First-principles data

- H/m-ZrO2(-111) (single adatom, clean surface): DFT-PBEsol (remark: the same calculation in r2SCAN+rVV10 missed its lab check on barriers; it may desorb before it hops; the saddle lies beneath the surface) Ed (hopping, second easiest direction) 1.785 eV
- isolated Ag adatom on H-terminated Ge(100)-(2×1) (one H per dimer atom): r²SCAN+rVV10 (remark: this method missed its lab check on barriers; a lower route may have been missed; it lies within the top layers, so is no ordinary adatom; it has partly or wholly broken a bond of the surface; may depend on the cell and k-mesh) Ed (hopping, second easiest direction) 0.734 eV
- isolated Fe adatom on H-terminated Si(100)-(2×1) (one H per dimer atom): rev-vdW-DF2 (remark: the same calculation in r2SCAN+rVV10 missed its lab check on barriers; the adatom is metastable, as it's lower once it enters or rearranges the surface; it may sink or react before it hops; it lies within the top layers, so is no ordinary adatom) Ed (hopping, second easiest direction) 1.446 eV
- a single Sn adatom on bare GaN(10-10): r²SCAN+rVV10 (remark: this method missed its lab check on barriers; the program warned about an electronic state) Ed (hopping, second easiest direction) 1.400 eV